crystal, case, theory, remark, result
gaseous NH2NHCH2, -, ωB97M-V//ωB97X-D3(BJ), not checked against measurements, adiabatic ionization energy (AIE) 5.96 eV
gaseous i-C3F7I, name: heptafluoro-2-iodopropane, r2SCAN-D4//ωB97X-D3(BJ), -, adiabatic ionization energy (AIE) 10.06 eV
gaseous FeH2(CO)4, name: tetracarbonyldihydridoiron, ωB97M-V//ωB97X-D3(BJ), not checked against measurements; a ground state's spin is unsure, adiabatic IE with rearrangement upon ionization 7.53 eV
gaseous RuF(CO), name: carbonylfluororuthenium, CCSD(T)//ωB97X-D3(BJ), not checked against measurements; a ground state's spin is unsure, adiabatic ionization energy (AIE) 8.84 eV